Q: What does DFT-r2SCAN give for monoclinic Sc₅S₇ (scandium sulfide) (space group C2/m, monoclinic)?
A: The reflectance (450 nm) is 31 %, the reflectance (550 nm) is 24 %, the reflectance (633 nm) is 20 % and the reflectance (650 nm) is 19 %.

Task: estimate the DFT-r2SCAN result for tetragonal KAu₂O₄ (potassium gold oxide) (space group I4₁/a, tetragonal).
Answer: magnetisation 0.11 T and spin polarisation at Fermi level -100 %

Q: What does DFT-HSE06 give for monoclinic RbKZrO₃ (rubidium potassium zirconium oxide) (space group C2/c, monoclinic)?
A: The theoretical band gap is 5.0 eV.

Q: What does DFT-r2SCAN give for Sc2Al (space group P63/mmc)?
A: The mean Bader basin volume (Sc) is 14.1 Å³ and the mean Bader basin volume (Al) is 35.7 Å³.